First-principles data

HSE run on hexagonal BN, defect pair of an O dopant on a N site and a Si dopant on a B site (ON–SiB), at the measured lattice, charge +1, spin 1/2, about Cs symmetry, nucleus: B with 3 N at 1.44 to 1.46 Å, 3.13 Å from the atom with the most spin (remark: in a test radical the isotropic part was over 25% off the all-electron value) finished: isotropic ¹¹B hyperfine coupling a = -0.89 MHz, axial ¹¹B hyperfine coupling b (A∥ = a + 2b) = 1.05 MHz